formula & space group & system & theory & remark & result & expt. \\
\hline
MgCdSSe & Pmn21 & (110) surface, 10.8 Å film & r2SCAN+D3(BJ) & - & surface energy 0.57 J/m2 & - \\
α-tin & - & substitutional Se atom, substituted fraction x = 1/32 & HSE06 & doubtful: it includes the strain energy of another functional's geometry & substitution energy 0.81 eV & - \\
cubic BaZrO3 & Pm-3m & Nb substituting for Zr, 1 in 8 & PBEsol & - & theoretical widest gap near the Fermi level 2.798 eV; theoretical gap between filled and empty levels 0.000 eV & undoped BaZrO3 (cubic perovskite, Pm-3m): band gap = 5.3 eV \\
monoclinic Zr$_5$SnSb$_2$ & C2/c & substitutional Zn on the Sn site, substituted fraction x = 1/4 & PBEsol & - & density of states within about 0.4 eV of the Fermi level 0.752 states/eV per atom & - \\
(10$\bar{1}$0)-oriented trigonal Sc$_2$Hf$_3$N$_4$ surface & P$\bar{3}$m1 & film 5.5 angstroms in thickness & HSE06 & - & theoretical band gap 0.00 eV & - \\
tetragonal Cu$_2$MnGaSe$_4$ & I$\bar{4}$2m & neutral Ga vacancy, 32-atom supercell, referenced to the pure elements & r2SCAN+rVV10 & doubtful: it includes the strain energy of another functional's geometry & formation energy 3.24 eV & - \\
monoclinic Al$_5$NAs$_4$ & Cm & - & WC & - & theoretical band gap 0.52 eV & - \\
triclinic Y$_3$CuO$_6$ & P$\bar{1}$ & - & SevenNet-l3i5 (machine-learned potential) & - & shear modulus (Hill average) 59.75 GPa; Young's modulus (Hill average) 156.4 GPa; Poisson's ratio (Hill average) 0.309; longitudinal speed of sound in a polycrystal 6.368 km/s; transverse speed of sound in a polycrystal 3.351 km/s; elastic Debye temperature 470.8 K & - \\
monoclinic Sr$_2$Ag$_2$Zn & C2/m & - & PBEsol & - & volume 26.0 Å³/atom & - \\
(11$\bar{2}$0)-oriented trigonal Sc$_3$HfC$_2$Sb$_2$ surface & P3m1 & film 6.7 angstroms in thickness & HSE06 & - & ionization energy 3.58 eV & - \\
(010)-oriented orthorhombic SrMgAgAl$_2$ surface & Imm2 & film 6.8 angstroms in thickness & PET-OMat-S (machine-learned potential) & - & surface energy 0.75 J/m2 & - \\
orthorhombic Ti$_6$CuAl$_5$ & Cmmm & substitutional Mo on the Ti site (next to 6 Al, 2 Cu and 4 Ti), substituted fraction x = 1/18 & r2SCAN & - & lattice constant a 3.926 Å; lattice constant b 11.64 Å; lattice constant c 8.201 Å; mean distance from the doped site to its 12 nearest neighbours 2.780 Å; change in volume per atom -0.458 % & - \\
(100)-oriented monoclinic Zr$_6$MoAg surface & C2/m & film 7.0 angstroms in thickness & r2SCAN+SOC & doubtful: it includes the strain energy of another functional's geometry & surface energy 1.66 J/m2 & - \\
CaHOF & Pmn21 & (100) surface, 10.6 Å film & HISS & - & theoretical band gap 6.62 eV & - \\
monoclinic CaSn$_2$Br$_6$ & C2/m & two-dimensional crystal, 2 monolayers & LDA & - & mean electron effective mass 0.44 m_e & - \\
(101)-oriented tetragonal VSn$_2$ surface & I4/mcm & film 8.3 angstroms in thickness & HSE06 & - & work function 4.25 eV & - \\